Calculated properties

Formula, Symmetry, Case, Theory, Remark, Result
Ti8C4O3, C2/m, "neutral carbon monovacancy (VC) (site 3 of 3), 30-atom cell", r²SCAN, -, mean radial shift ⟨Δr⟩ of the defect's first neighbours (negative if inward) 0.070 Å; maximum atomic displacement in the host lattice 0.109 Å
In2GaPSb2, P3m1, "neutral antimony monovacancy (VSb) (next to 3 Ga and 1 In), 24-atom cell", r²SCAN, -, mean radial shift ⟨Δr⟩ of the defect's first neighbours (negative if inward) -0.211 Å; maximum atomic displacement in the host lattice 0.623 Å
Cd2HgZn3S6, Pm, "neutral antisite cadmium on the zinc sublattice (CdZn) (site 1 of 3), 24-atom cell", r²SCAN, -, mean radial shift ⟨Δr⟩ of the defect's first neighbours (negative if inward) 0.147 Å; maximum atomic displacement in the host lattice 0.158 Å
Zr2MoN3, C2/m, "neutral Mo vacancy, 36-atom cell", r²SCAN, -, mean radial shift ⟨Δr⟩ of the defect's first neighbours (negative if inward) 0.133 Å; maximum atomic displacement in the host lattice 0.156 Å
MgPd14In, P4/mmm, "neutral antisite indium on the palladium sublattice (InPd) (site 1 of 5), 32-atom cell", r²SCAN, -, mean radial shift ⟨Δr⟩ of the defect's first neighbours (negative if inward) 0.011 Å; maximum atomic displacement in the host lattice 0.018 Å
Co2PtNi2Al5, P4mm, "neutral antisite platinum on the aluminum sublattice (PtAl) (next to 5 Al, 4 Ni and 4 Pt), 40-atom cell", r²SCAN, -, mean radial shift ⟨Δr⟩ of the defect's first neighbours (negative if inward) 0.061 Å; maximum atomic displacement in the host lattice 0.150 Å
Zn6SeTe5, Pm, "neutral Zn-on-Te antisite (site 2 of 5), 24-atom cell", r²SCAN, -, mean radial shift ⟨Δr⟩ of the defect's first neighbours (negative if inward) -0.155 Å; maximum atomic displacement in the host lattice 0.838 Å
Ga2Al2N3As, P1, "neutral aluminum monovacancy (VAl) (site 2 of 4), 32-atom cell", r²SCAN, -, mean radial shift ⟨Δr⟩ of the defect's first neighbours (negative if inward) 0.304 Å; maximum atomic displacement in the host lattice 0.869 Å
MgMoFe4, F-43m, "neutral Mg vacancy, 24-atom cell", r²SCAN, doubtful, mean radial shift ⟨Δr⟩ of the defect's first neighbours (negative if inward) -0.036 Å; maximum atomic displacement in the host lattice 0.071 Å
BaSrZn2Sn2, P-3m1, "neutral Zn-on-Sn antisite, 24-atom cell", r²SCAN, -, mean radial shift ⟨Δr⟩ of the defect's first neighbours (negative if inward) -0.127 Å; maximum atomic displacement in the host lattice 0.127 Å
Zr2V3Pt, P63/mmc, "neutral vanadium monovacancy (v_V), 36-atom cell", r²SCAN, -, mean radial shift ⟨Δr⟩ of the defect's first neighbours (negative if inward) -0.074 Å; maximum atomic displacement in the host lattice 0.277 Å
InGa6As6Sb, Cm, "neutral antisite indium on the gallium sublattice (InGa) (site 1 of 6), 42-atom cell", r²SCAN, -, mean radial shift ⟨Δr⟩ of the defect's first neighbours (negative if inward) 0.136 Å; maximum atomic displacement in the host lattice 0.155 Å
Y2ZrZn3, P-3m1, "neutral antisite zirconium on the zinc sublattice (ZrZn) (8-fold site), 36-atom cell", r²SCAN, -, mean radial shift ⟨Δr⟩ of the defect's first neighbours (negative if inward) 0.075 Å; maximum atomic displacement in the host lattice 0.205 Å
Cu2CdSnS3Se, Cm, "neutral selenium monovacancy (VSe), 32-atom cell", r²SCAN, -, mean radial shift ⟨Δr⟩ of the defect's first neighbours (negative if inward) 0.075 Å; maximum atomic displacement in the host lattice 0.525 Å
Ga2SSe2, I41md, "neutral selenium monovacancy (VSe), 30-atom cell", HSE06, -, mean radial shift ⟨Δr⟩ of the defect's first neighbours (negative if inward) 0.115 Å; maximum atomic displacement in the host lattice 1.174 Å
Ti2IrRh9, P4/mmm, "neutral rhodium monovacancy (VRh) (site 2 of 4), 48-atom cell", r²SCAN, -, mean radial shift ⟨Δr⟩ of the defect's first neighbours (negative if inward) -0.041 Å; maximum atomic displacement in the host lattice 0.082 Å
YPt5As, P4/mmm, "neutral antisite platinum on the arsenic sublattice (PtAs), 28-atom cell", r²SCAN, -, mean radial shift ⟨Δr⟩ of the defect's first neighbours (negative if inward) 0.066 Å; maximum atomic displacement in the host lattice 0.066 Å
CdZn3S4, Cm, "neutral sulfur monovacancy (VS) (site 3 of 4), 32-atom cell", HSE06, -, mean radial shift ⟨Δr⟩ of the defect's first neighbours (negative if inward) -0.129 Å; maximum atomic displacement in the host lattice 0.730 Å
Pa3As4, I-43d, "neutral arsenic monovacancy (VAs), 28-atom cell", r²SCAN, -, mean radial shift ⟨Δr⟩ of the defect's first neighbours (negative if inward) 0.012 Å; maximum atomic displacement in the host lattice 0.213 Å
Ti2Ir3Rh3, P-6m2, "neutral antisite iridium on the rhodium sublattice (IrRh), 24-atom cell", r²SCAN, -, mean radial shift ⟨Δr⟩ of the defect's first neighbours (negative if inward) -0.002 Å; maximum atomic displacement in the host lattice 0.013 Å
RhCu4, I4/m, "neutral Rh vacancy, 30-atom cell", r²SCAN, -, mean radial shift ⟨Δr⟩ of the defect's first neighbours (negative if inward) -0.042 Å; maximum atomic displacement in the host lattice 0.057 Å
In4Ga4Se7Te, Pm, "neutral antisite gallium on the indium sublattice (GaIn) (site 1 of 4), 32-atom cell", r2SCAN+D3(BJ), -, mean radial shift ⟨Δr⟩ of the defect's first neighbours (negative if inward) -0.139 Å; maximum atomic displacement in the host lattice 0.163 Å
Cu2Bi5O12, C2/m, "neutral oxygen monovacancy (VO) (next to 1 Bi and 2 Cu), 38-atom cell", r²SCAN, -, mean radial shift ⟨Δr⟩ of the defect's first neighbours (negative if inward) -0.040 Å; maximum atomic displacement in the host lattice 0.436 Å
Zr2CuAs4, P-4m2, "neutral antisite arsenic on the zirconium sublattice (AsZr), 28-atom cell", r²SCAN, -, mean radial shift ⟨Δr⟩ of the defect's first neighbours (negative if inward) 0.009 Å; maximum atomic displacement in the host lattice 0.065 Å
La2Cu4Zn3In, P-4m2, "neutral copper monovacancy (VCu) (site 3 of 3), 30-atom cell", r²SCAN, -, mean radial shift ⟨Δr⟩ of the defect's first neighbours (negative if inward) -0.359 Å; maximum atomic displacement in the host lattice 1.124 Å
Sr2CuP2O8, C2/m, "neutral P vacancy, 26-atom cell", r²SCAN, not the ground state, mean radial shift ⟨Δr⟩ of the defect's first neighbours (negative if inward) -0.232 Å; maximum atomic displacement in the host lattice 1.224 Å
K2NaInAs2, C2/c, "neutral antisite indium on the potassium sublattice (InK), 24-atom cell", r²SCAN, -, mean radial shift ⟨Δr⟩ of the defect's first neighbours (negative if inward) -0.045 Å; maximum atomic displacement in the host lattice 0.241 Å
SnGe7Si4, Pm, "neutral germanium monovacancy (VGe) (site 4 of 7), 24-atom cell", r²SCAN, -, mean radial shift ⟨Δr⟩ of the defect's first neighbours (negative if inward) -0.156 Å; maximum atomic displacement in the host lattice 0.375 Å
Au2AgIn2Sn, P-4m2, "neutral antisite tin on the silver sublattice (SnAg), 24-atom cell", r²SCAN, -, mean radial shift ⟨Δr⟩ of the defect's first neighbours (negative if inward) 0.046 Å; maximum atomic displacement in the host lattice 0.185 Å
RuWO5, Pmma, "neutral oxygen monovacancy (VO) (next to 2 Ru), 28-atom cell", r²SCAN, -, mean radial shift ⟨Δr⟩ of the defect's first neighbours (negative if inward) 0.080 Å; maximum atomic displacement in the host lattice 0.186 Å
Pb5Sn3S8, Pmm2, "neutral antisite tin on the lead sublattice (SnPb) (site 1 of 4), 32-atom cell", r²SCAN, -, mean radial shift ⟨Δr⟩ of the defect's first neighbours (negative if inward) -0.035 Å
Mn2Fe3Co2Ni3, Pm, "neutral Mn vacancy (next to 2 Co, 1 Fe, 3 Mn and 6 Ni), 30-atom cell", PBEsol, doubtful, mean radial shift ⟨Δr⟩ of the defect's first neighbours (negative if inward) -0.028 Å; maximum atomic displacement in the host lattice 0.126 Å